DFT results

Q: What does r2SCAN+rVV10//rev-vdW-DF2 give for the bond scission of adsorbed CCO that gives C2* and O* on platinum (111) (remark: the same calculation in rev-vdW-DF2 missed its lab check)?
A: The energy barrier for the surface reaction from the adsorbed initial state is 3.76 eV.

Q: What does optB88-vdW//rev-vdW-DF2 give for Ru(0001): cyclo[C(CH₂CH₃)CH₂CH₂CH₂CH₂]* → cyclo[C(CH₂CH₃)CH₂CH₂CH₂CH]* + H* (remark: the same calculation in rev-vdW-DF2 missed its lab check; the saddle is mainly another motion than the bond's breaking)?
A: The energy barrier for the surface reaction from the adsorbed initial state is 0.22 eV.

Task: estimate the optB88-vdW//rev-vdW-DF2 result for the elementary step SiCl₃* + * → SiCl₂* + Cl* on tetragonal MoSi₂(112) with Si termination (remark: the same calculation in rev-vdW-DF2 missed its lab check).
Answer: energy barrier for the surface reaction from the adsorbed initial state 0.34 eV

Q: What does optB88-vdW//rev-vdW-DF2 give for Al(C₂H₅)F₂* → AlF₂* + C₂H₅* on Al-terminated Al₃Ta(110) (remark: the same calculation in rev-vdW-DF2 missed its lab check)?
A: The energy barrier for the surface reaction from the adsorbed initial state is 0.91 eV and the ETS relative to the gas-phase reactant is -1.28 eV.

Q: What does rev-vdW-DF2 give for the reaction SiH3Cl* → SiH2Cl* + H* on Si-terminated CoSi2(111) precovered with 5.4 SiCl per nm² (1.12 nm² cell) (remark: this method missed its lab check on clean surfaces' barriers; DFT didn't follow the whole path)?
A: The energy barrier for the surface reaction from the adsorbed initial state is 0.66 eV and the Ea of the reverse step, with the products adsorbed apart as the reference is 1.28 eV.

Q: What does optB88-vdW//rev-vdW-DF2 give for MoN(CO)* dissociation to Mo(CO)* and N* on β-Mo₂N(001) (Mo/N termination) (remark: the same calculation in rev-vdW-DF2 missed its lab check; the saddle has no imaginary mode on a rigid slab)?
A: The energy barrier for the surface reaction from the adsorbed initial state is 0.71 eV.

Q: What does r2SCAN+rVV10//rev-vdW-DF2 give for *SiF₂I → *SiFI + *F on Mo₃Si(110) (Si-terminated) (remark: the same calculation in rev-vdW-DF2 missed its lab check)?
A: The energy barrier for the surface reaction from the adsorbed initial state is 0.88 eV.

Q: What does r2SCAN+rVV10//rev-vdW-DF2 give for the reaction Ta((CH3)3CN)(N(CH3)2)(NH3)* → Ta((CH3)3CN)(N(CH3)2)* + NH3* on N-terminated ε-TaN(10-11) (remark: the same calculation in rev-vdW-DF2 missed its lab check)?
A: The energy barrier for the surface reaction from the adsorbed initial state is 0.86 eV.